Q: What does HSE give for the neutral As vacancy in CsAsH₂ in Cm (48-atom supercell) (remark: doubtful: the k-mesh, or the interpolation on it, may be too coarse)?
A: The calculated maximum bandgap in the neighbourhood of the Fermi energy is 2.249 eV.

Q: What does r²SCAN give for La substituting for Nb in Nb3S4 in P63/m (1 in 12)?
A: The lattice parameter a is 9.714 Å, the length of lattice vector c is 3.451 Å, the avg. dopant–NN distance (8 neighbors) is 2.947 Å and the volume change per atom is 6.610 %.

Task: estimate the PET-OMat-S (machine-learned potential) result for Pb substituting for Sb (3-fold site) in YSb4Te7 in P-3m1 (1 in 12) (remark: doubtful: it includes the strain energy of another functional's geometry).
Answer: substitution energy E_sub -1.34 eV

Q: What does HSE give for a Cu dopant on a vanadium site in α-V₂O₅ (1 in every 8 substituted)?
A: The calculated HOMO-LUMO gap is 1.783 eV, the net magnetic moment of the simulation cell (spin only) is 2 μB and the highest spin moment of any atom is 1.324 μB.